formula, case, method, remark, continuum solvation contribution to the Gibbs energy of activation at 25 °C [kJ mol⁻¹], thermal enthalpy term ΔH‡_therm of the Gibbs energy of activation at 25 °C [kJ mol⁻¹], "entropic component of the activation free energy (−TΔS, 25 °C) [kJ mol⁻¹]"
"reaction in which H3PO4 cleaves the Sn–N bond of Sn(OH)3-NHSn(OH)3, a model fragment of an oxidised tin nitride surface, in an aqueous medium", "3 additional explicit water molecules, 1 M etchant, pathway in which the metal first binds the incoming group", ωB97M-V/SMD//B3LYP-D4, "this method missed its lab check; rough, as its top isn't a saddle; the metal has fewer neighbors than in many solids, so may react far more easily than its film; the metal may hold too few waters; ωB97M-V's barriers on metals are below measured ones; forms with a further bridge, which can be much lower, were left out", 32.7, -1.1, 1.3